Calculated properties

According to HSE06, Ti3Nb3Ir2 (Pmm2) has a lowest optical-branch frequency at the BZ center (negative for an imaginary mode) of 121.5 cm^-1. At the PET-OMAD-S (machine-learned potential) level, Mg3S2Te (Immm) shows a lowest optical-branch frequency at the BZ center (negative for an imaginary mode) of 52.25 cm^-1. At the HSE06 level, HfMn2As2 (I4/mmm) shows a lowest optical-branch frequency at the BZ center (negative for an imaginary mode) of 77.81 cm^-1. According to PBEsol, BaCuSF (P4/nmm) has a lowest optical-branch frequency at the BZ center (negative for an imaginary mode) of 54.44 cm^-1, a mean high-frequency relative permittivity of 5.791 and a long-wavelength refractive index n_∞ averaged over polarisation directions of 2.406. According to PET-OMat-S (machine-learned potential), ordered Cd0.8Hg0.2Se (I4/mmm) has a lowest optical-branch frequency at the BZ center (negative for an imaginary mode) of 26.22 cm^-1. According to MACE-MPA-0 (machine-learned potential), ScZnIn2 (P4/mmm) has a lowest optical-branch frequency at the BZ center (negative for an imaginary mode) of 81.67 cm^-1. At the PET-OMat-S (machine-learned potential) level, LaZn4Ga2 (Cmmm) shows a lowest optical-branch frequency at the BZ center (negative for an imaginary mode) of 37.47 cm^-1. According to HSE06, Mn2AlPt (P4/mmm) (remark: not the ground state) has a lowest optical-branch frequency at the BZ center (negative for an imaginary mode) of 136.1 cm^-1.